We ran GGA-PBEsol on LaBaNO (R3m) and found that its electron band mass is 0.77 m0.
We ran HSEsol+SOC on the (11-20) surface of CsPbTlBr6 (P312) (11.3 Å film) and found that its electron affinity (EA) is 4.6 eV.
When a neutral N$_{i}$ center in W$_{2}$Ta (I4/mmm) (27-site supercell, μ_W at the W-rich limit) is calculated with OFR2 (remark: doubtful: it includes the strain energy of another functional's geometry), the E$_{form}$ is -1.3 eV.
When a neutral Bi-on-Sc antisite in Sc2IrBiO8 (Cmmm) (24-atom cell, from the pure elements) is calculated with BEEF-vdW (remark: not the ground state; doubtful: it includes the strain energy of another functional's geometry), the E$_{form}$ is 7.0 eV.
We ran SevenNet-l3i5 (machine-learned potential) on Ni$_{2}$PdIrSi$_{2}$ (P4mm) and found that its C$_{44}$ is 47.70 GPa, its Poisson's ratio ν$_{H}$ in the Hill approximation is 0.394, its longitudinal acoustic velocity (polycrystalline average) is 5.639 km/s, its polycrystalline shear wave velocity is 2.362 km/s and its Debye temperature Θ$_{D}$ from the average sound velocity is 341.0 K.
When NbC (P$\bar{6}$m2) is calculated with SevenNet-l3i5 (machine-learned potential), the G$_{Hill}$ is 137.3 GPa, the VRH Young's modulus is 357.8 GPa, the C$_{11}$ is 453.4 GPa, the C$_{12}$ is 198.0 GPa, the C$_{13}$ is 181.6 GPa and the C$_{33}$ is 744.7 GPa. Experiment gives NbC (B1, Fm-3m) a shear modulus of 188 GPa (300 K). Experiment gives NbC (Fm-3m) a Young's modulus of 580 GPa.
When a neutral Ge$_{Ag}$ center (site 3 of 3) in SnAg$_{4}$Sr$_{2}$Ge$_{3}$ (P$\bar{4}$m2) (calculated in a cell of 30 atoms) is calculated with rev-vdW-DF2, the N(E) within ~0.4 eV of E$_{F}$ is 0.387 states/eV per atom.
When a (010) film of InTl$_{4}$I$_{5}$ (thickness ~10 Å, Au replacing the outermost In atoms) is calculated with HSE, the electron affinity (EA) is 3.5 eV.
We ran WC on Ag$_{2}$TeS$_{2}$Se (Cmc2$_{1}$) and found that its calculated width of the largest electronic gap close to E$_{F}$ is 1.100 eV and its calculated gap between the highest occupied and lowest unoccupied levels is 1.100 eV.
When Y$_{3}$GeC (Pm$\bar{3}$m) is calculated with GGA-PBEsol, the cell volume per atom is 22 Å3/atom.
We ran GGA-PBEsol on a (11$\bar{2}$0)-oriented surface of In$_{2}$TeSe (R$\bar{3}$m) (slab thickness = 6.4 Å) and found that its work function φ is 4.5 eV.
We ran r2SCAN+SOC on the (11-20) surface of BaMgAuZn (R3m) (9.4 Å film) and found that its N(E) within ~0.2 eV of E$_{F}$ is 0.640 states/eV per atom.
When a (11$\bar{2}$0)-oriented surface of Al$_{2}$InPSb$_{2}$ (P3m1) (slab thickness = 8.5 Å) is calculated with r2SCAN+SOC, the electron affinity (EA) is 4.0 eV.
When PtCu$_{3}$RuTa (R3m) is calculated with HSE, the N(E) within ~0.4 eV of E$_{F}$ is 0.625 states/eV per atom.
We ran r²SCAN on Ga$_{6}$Au$_{6}$NiCo$_{2}$ (R3) and found that its cell volume per atom is 17 Å3/atom.
When a Ta$_{Nb}$ center (site 8 of 8) in Nb$_{8}$As$_{3}$P$_{5}$ (Pmm2) (6.25% Ta doping) is calculated with GGA-PBEsol, the N(E) within ~0.4 eV of E$_{F}$ is 0.269 states/eV per atom.
We ran TM on a (001)-oriented surface of ScSeS (C2/m) (slab thickness = 20.2 Å) and found that its calculated E$_{gap}$ is 0.6 eV.
When a neutral Al-on-Y antisite in YInAlN3 (P21) (36-atom cell, from the pure elements) is calculated with r²SCAN, the E$_{form}$ is 1.4 eV.
We ran LDA on cubic GaMo$_{4}$S$_{8}$ and found that its N(E) within ~0.4 eV of E$_{F}$ is 0.528 states/eV per atom and its max. atomic spin moment m$_{s}$ is 0.000 μ_B.
We ran AM05 on a neutral V$_{Ga}$ center (site 3 of 3) in Al$_{2}$Ga$_{3}$N$_{4}$P (Cm) (calculated in a cell of 30 atoms) (remark: doubtful: the result may have an error that comes from the set-up or the analysis) and found that its max. atomic spin moment m$_{s}$ is 0.225 μ_B.
When a (110)-oriented surface of RuBa$_{2}$LiO$_{6}$ (Fm$\bar{3}$m) (slab thickness = 11.3 Å) is calculated with r2SCAN+D3(BJ)-ATM (remark: doubtful: it includes the strain energy of another functional's geometry), the surface energy σ is 0.8 J m⁻².
We ran SCAN+rVV10 on a (10$\bar{1}$0)-oriented surface of Y$_{3}$PTe$_{2}$ (P$\bar{3}$m1) (slab thickness = 3.6 Å) (remark: doubtful: it includes the strain energy of another functional's geometry) and found that its surface energy σ is 1.1 J m⁻².
We ran r2SCANh on a Bi$_{Ni}$ center in NiB$_{2}$SiO$_{6}$ (R$\bar{3}$) (1-in-7 replacement) and found that its calculated width of the largest electronic gap close to E$_{F}$ is 4.312 eV, its calculated gap between the highest occupied and lowest unoccupied levels is 0.000 eV, its total magnetic moment per cell is 11 μ_B and its max. atomic spin moment m$_{s}$ is 1.655 μ_B.
When a Mg$_{Co}$ center in C15 Co$_{2}$Nb (1-in-16 replacement) is calculated with HSE, the N(E) within ~0.4 eV of E$_{F}$ is 0.808 states/eV per atom.
When a (100)-oriented surface of Pb$_{3}$SeTe$_{2}$ (P4/nmm) (slab thickness = 11.3 Å) is calculated with HSE (remark: doubtful), the surface energy σ is 0.3 J m⁻².
We ran r²SCAN on a Cr$_{In}$ center (11-fold site) in In$_{3}$Ni$_{2}$ (P$\bar{3}$m1) (1-in-18 replacement) and found that its substitution energy is 1.0 eV.
When a (010)-oriented surface of IrRb$_{4}$O$_{4}$ (C2/m) (slab thickness = 12.9 Å) is calculated with GGA-PBEsol (remark: doubtful: two programs disagree under PBEsol), the surface energy σ is 0.6 J m⁻².
We ran optB88-vdW on K$_{4}$RbCsO$_{2}$Cl$_{2}$ (P4/m) and found that its E$_{f}$ is -1.8 eV atom⁻¹.
We ran GGA-PBEsol on a (010)-oriented surface of Ga$_{2}$AgSc$_{2}$ (C2/m) (slab thickness = 4.2 Å) and found that its work function φ is 4.0 eV.
We ran r²SCAN on Al$_{3}$BNAs$_{3}$ (P1) and found that its cell volume per atom is 17 Å3/atom.
We ran r²SCAN on Ru$_{3}$NbTa (Cmcm) and found that its density is 12.24 g/cm^3, its ⟨d$_{NN}$⟩ is 2.621 Å, its unit-cell parameter a is 4.490 Å, its b-axis lattice constant is 15.53 Å, its c-axis length is 4.491 Å and its mean interatomic distance between tantalum and its 8 nearest neighbouring atoms is 2.686 Å.
When NaAsS$_{2}$ (C2/c) is calculated with rSCAN (remark: doubtful: it includes the strain energy of another functional's geometry), the E$_{f}$ is -0.7 eV atom⁻¹.